DFT results

With optB86b-vdW on r2SCAN geometries, we obtain for dissolved Ca in CoSi2 (space group Fm-3m) (rich limits set by the pure elements or spontaneous vacancies, ignoring other compounds) (remark: the same calculation in r2SCAN missed its lab check; this route is in doubt) an equilibrium activation energy of diffusion by Si vacancies, from its most stable site (Co-rich) of 1.85 eV and an equilibrium activation energy of diffusion by Si vacancies, from its most stable site (Si-rich) of 2.52 eV.

Calculations on Al in solid solution in RhSi (space group #62) (element-rich limits at μi = μi(pure element) or where a vacancy formation energy reaches zero, other compounds neglected) with optB86b-vdW on r2SCAN geometries (remark: the same calculation in r2SCAN missed its lab check) yield an equilibrium activation energy of diffusion by Si vacancies, from its most stable site (Rh-rich) of 2.31 eV and an equilibrium activation energy of diffusion by Si vacancies, from its most stable site (Si-rich) of 4.00 eV.

Calculations on In in solid solution in TaSi2 (space group #180) (element-rich limits at μi = μi(pure element) or where a vacancy formation energy reaches zero, other compounds neglected) with PBEsol on r2SCAN geometries (remark: the same calculation in r2SCAN missed its lab check) yield an equilibrium activation energy of diffusion by Si vacancies, from its most stable site (Ta-rich) of 2.18 eV and an equilibrium activation energy of diffusion by Si vacancies, from its most stable site (Si-rich) of 3.05 eV.

With optB86b-vdW on r2SCAN geometries, we obtain for Sb in solid solution in TiSi2 (space group #70) (element-rich limits at μi = μi(pure element) or where a vacancy formation energy reaches zero, other compounds neglected) (remark: the same calculation in r2SCAN missed its lab check) an equilibrium activation energy of diffusion by Si vacancies, from its most stable site (Ti-rich) of 2.11 eV and an equilibrium activation energy of diffusion by Si vacancies, from its most stable site (Si-rich) of 2.94 eV.

Calculations on In in solid solution in RuSi (space group #221) (element-rich limits at μi = μi(pure element) or where a vacancy formation energy reaches zero, other compounds neglected) with optB86b-vdW on r2SCAN geometries (remark: the same calculation in r2SCAN missed its lab check) yield an equilibrium activation energy of diffusion by Si vacancies, from its most stable site (Ru-rich) of 1.98 eV and an equilibrium activation energy of diffusion by Si vacancies, from its most stable site (Si-rich) of 2.58 eV.

Calculations on Sn in solid solution in NiSi2 (space group #225) (element-rich limits at μi = μi(pure element) or where a vacancy formation energy reaches zero, other compounds neglected) with PBEsol on r2SCAN geometries (remark: the same calculation in r2SCAN missed its lab check; this route is in doubt) yield an equilibrium activation energy of diffusion by Si vacancies, from its most stable site (Ni-rich) of 0.91 eV and an equilibrium activation energy of diffusion by Si vacancies, from its most stable site (Si-rich) of 1.58 eV.

With RPBE on r2SCAN geometries, we obtain for Au in solid solution in NbSi2 (space group #180) (element-rich limits at μi = μi(pure element) or where a vacancy formation energy reaches zero, other compounds neglected) (remark: the same calculation in r2SCAN missed its lab check) an equilibrium activation energy of diffusion by Si vacancies, from its most stable site (Nb-rich) of 2.12 eV and an equilibrium activation energy of diffusion by Si vacancies, from its most stable site (Si-rich) of 2.91 eV.

With r2SCAN meta-GGA, we obtain for dissolved In in MoSi2 (space group I4/mmm) (rich limits set by the pure elements or spontaneous vacancies, ignoring other compounds) (remark: this method missed its lab check; may not be converged with the cell's size; this route is in doubt) an equilibrium activation energy of diffusion by Si vacancies, from its most stable site (Mo-rich) of 2.35 eV and an equilibrium activation energy of diffusion by Si vacancies, from its most stable site (Si-rich) of 3.05 eV.